1. Ba3Sr3Pb2SO (No. 121): HSE06 (remark: doubtful: it includes the strain energy of another functional's geometry) ΔE_mix vs. P-4m2 Ba3Sr3Pb2O2 and P-4m2 Ba3Sr3Pb2S2 3.791 meV atom⁻¹
2. Ba6Sr6Pb4SO3 (No. 42): SevenNet-0 (machine-learned potential) (remark: doubtful: the cell and its end members may not have kept one structure) ΔE_mix vs. P-4m2 Ba3Sr3Pb2O2 and P-4m2 Ba3Sr3Pb2S2 8.834 meV atom⁻¹